DFT results

| Crystal | Space group | Functional | Volume [Å³/atom] |
|---|---|---|---|
| rhombohedral Co<sub>2</sub>Mo<sub>2</sub>Zr<sub>3</sub>Si<sub>2</sub> | R-3m, rhombohedral | r²SCAN | 16.7 |
| monoclinic TiRhInO<sub>5</sub> | P2<sub>1</sub>/c, monoclinic | r²SCAN | 11.1 |